First-principles data

Rh(CO) on Rh(111) | rev-vdW-DF2 | minimum Rh-Rh bond length between adsorbate and surface 2.51 Å | shortest C–Rh bond length between adsorbate and surface 1.98 Å | Rh–C bond distance in the adsorbate 1.95 Å | C–O bond distance in the adsorbate 1.18 Å